DFT results

Within phonons alone in r2SCAN, at 300 K, intermetallic BaZnIn3 (space group I4mm, no. 107) is found to have a mean free path of electrons at 300 K in r2SCAN of 9.4 nm. Within HSE06+D3, Zr2N2Se (space group P-3m1) is found to have a static permittivity of 21.7.